Computed values

Calculations on Ag at the coincidence interface of Cu(111) with Ru(0001) (substituting for Cu 1.1 Å from the interface plane, one solute atom per 0.72 nm², matched at 13:12 surface cells, rotated by 16.1°, Ru strained by -2.7% and -2.7%) with r2SCAN (remark: not checked against measurements; an idealized interface, with no sites tried inside the Ru) yield a ΔE$_{seg}$ (bulk Cu substitutional reference, negative = exothermic segregation) of 0.04 eV. With r2SCAN, we obtain for Ti solute at a Σ27 [1-10](115) symmetric tilt GB in FCC Cu (substituting for Cu 2.6 Å from the boundary plane, one solute atom per 1.00 nm²) (remark: this method missed its lab check) a ΔE$_{seg}$ (bulk Cu substitutional reference, negative = exothermic segregation) of 0.00 eV. Calculations on Zr at the Cu/TiN coincidence phase boundary with (111) planes facing each other and Ti-terminated TiN (substituting on the most compressed Cu site, one solute atom per 0.66 nm², matched at 4:3 surface cells, rotated by 30°, TiN strained by -2.4% and -2.4%) with r2SCAN (remark: not checked against measurements; an idealized interface, with no sites tried inside the TiN) yield a ΔE$_{seg}$ (bulk Cu substitutional reference, negative = exothermic segregation) of -0.07 eV. With r2SCAN, we obtain for Ta at the coincidence interface of Cu(111) with N-terminated WC-type TaN(0001) (substituting on the most open Cu site, one solute atom per 0.66 nm², matched at 4:3 surface cells, rotated by 30°, TaN strained by -0.6% and -0.6%) (remark: not checked against measurements; an idealized interface, with no sites tried inside the TaN; the two sides sheared, so it depends on the coverage) a ΔE$_{seg}$ (bulk Cu substitutional reference, negative = exothermic segregation) of 0.03 eV.